First-principles data

According to rev-vdW-DF2, cod adsorbed on Al/Ir-terminated IrAl(110) (cod: 1,5-cyclooctadiene) has a shortest bond from adsorbate C to surface Ir of 2.22 Å and a longest C-C bond length within the adsorbate of 1.54 Å.
According to rev-vdW-DF2, CO substituting for N in freestanding monolayer h-BN (remark: the conduction band edge is a weakly bound state; such values missed their lab check) has a transition level below conduction band (+1/0) of 4.60 eV and a transition level below conduction band (0/-1) of 2.01 eV.
According to ωB97X-D3(BJ), the reactant complex of the gas-phase protolysis CuI + N2H4 → Cu(NH2NH) + HI (singlet) has a H-I distance (bond that the reaction forms) of 4.74 Å and a H-I Mayer bond order (bond that the reaction forms) of 0.00.
According to ωB97X-D3(BJ), gaseous BH2(OEt)⁺ (doublet, cation of: ethoxyborane) has a zero-point energy of 2.342 eV.